| Crystal | Space group | Functional | Result |
|---|---|---|---|
| C9H11NO6S | P-1 | r²SCAN + SOC | hole-band spin splitting 0.00 meV; valence-band linear Rashba/Dresselhaus spin-splitting coefficient 0.00 eV Å; spin-splitting energy ΔE (CB) 0.00 meV; linear spin-splitting coefficient of the conduction band 0.00 eV Å |
| PtGeS3 | C2/m | r²SCAN + SOC | hole-band spin splitting 0.00 meV; valence-band linear Rashba/Dresselhaus spin-splitting coefficient 0.00 eV Å; spin-splitting energy ΔE (CB) 0.00 meV; linear spin-splitting coefficient of the conduction band 0.00 eV Å |
| Cs₂BrF | P4/nmm | r²SCAN + SOC | hole-band spin splitting 0.00 meV; valence-band linear Rashba/Dresselhaus spin-splitting coefficient 0.00 eV Å; spin-splitting energy ΔE (CB) 0.00 meV; linear spin-splitting coefficient of the conduction band 0.00 eV Å |
| Ca₄AsTe₂Br | P2/m | r²SCAN + SOC | hole-band spin splitting 0.00 meV; valence-band linear Rashba/Dresselhaus spin-splitting coefficient 0.00 eV Å; spin-splitting energy ΔE (CB) 0.00 meV; linear spin-splitting coefficient of the conduction band 0.00 eV Å |
| Ca₅As₃F | I4/mcm | r²SCAN + SOC | hole-band spin splitting 0.00 meV; valence-band linear Rashba/Dresselhaus spin-splitting coefficient 0.00 eV Å; spin-splitting energy ΔE (CB) 0.00 meV; linear spin-splitting coefficient of the conduction band 0.00 eV Å |
| C₁₂H₁₅N₃O | P1̄ | r²SCAN + SOC | hole-band spin splitting 0.00 meV; valence-band linear Rashba/Dresselhaus spin-splitting coefficient 0.00 eV Å; spin-splitting energy ΔE (CB) 0.00 meV; linear spin-splitting coefficient of the conduction band 0.00 eV Å |
| Y₆SeO₁₂ | R3̄ | r²SCAN + SOC | hole-band spin splitting 0.00 meV; valence-band linear Rashba/Dresselhaus spin-splitting coefficient 0.00 eV Å; spin-splitting energy ΔE (CB) 0.00 meV; linear spin-splitting coefficient of the conduction band 0.00 eV Å |
| potassium sodium protactinium telluride K₂NaPaTe₄ | P2/m | r²SCAN + SOC | hole-band spin splitting 0.00 meV; valence-band linear Rashba/Dresselhaus spin-splitting coefficient 0.00 eV Å; spin-splitting energy ΔE (CB) 0.00 meV; linear spin-splitting coefficient of the conduction band 0.00 eV Å |
| CsAu(IO3)4 | C2 | r²SCAN + SOC | hole-band spin splitting 17 meV; spin-splitting energy ΔE (CB) 21 meV; linear spin-splitting coefficient of the conduction band 0.09 eV Å |
| K2SrGeCl6 | R3 | r²SCAN + SOC | hole-band spin splitting 0.00 meV; spin-splitting energy ΔE (CB) 28 meV; linear spin-splitting coefficient of the conduction band 0.22 eV Å |
| NZP-type CaTi₄(PO₄)₆ | - | r²SCAN + SOC | hole-band spin splitting 0.00 meV; valence-band linear Rashba/Dresselhaus spin-splitting coefficient 0.00 eV Å; spin-splitting energy ΔE (CB) 0.00 meV; linear spin-splitting coefficient of the conduction band 0.00 eV Å |
| Pb₃Ga₃SbSi₂O₁₄ | P321 | r²SCAN + SOC | hole-band spin splitting 12 meV; spin-splitting energy ΔE (CB) 0.00 meV |
| NaGaSbH | P3m1 | r²SCAN + SOC | hole-band spin splitting 0.00 meV; spin-splitting energy ΔE (CB) 12 meV |
| Hf₂ON₂ | P1 | r²SCAN + SOC | hole-band spin splitting 8 meV; valence-band linear Rashba/Dresselhaus spin-splitting coefficient 0.13 eV Å; spin-splitting energy ΔE (CB) 0.00 meV |
| Rb₂LiPS₄ | P1̄ | r²SCAN + SOC | hole-band spin splitting 0.00 meV; valence-band linear Rashba/Dresselhaus spin-splitting coefficient 0.00 eV Å; spin-splitting energy ΔE (CB) 0.00 meV; linear spin-splitting coefficient of the conduction band 0.00 eV Å |
| rubidium gold iodide Rb₃AuI₂ | Immm | r²SCAN + SOC | hole-band spin splitting 0.00 meV; valence-band linear Rashba/Dresselhaus spin-splitting coefficient 0.00 eV Å; spin-splitting energy ΔE (CB) 0.00 meV; linear spin-splitting coefficient of the conduction band 0.00 eV Å |